Simulation summary

| crystal | space group | functional | density of states within about 0.2 eV of the Fermi energy [states/eV per atom] |
|---|---|---|---|
| orthorhombic intermetallic YPd | Cmcm, orthorhombic | HSE06 hybrid DFT | 0.546 |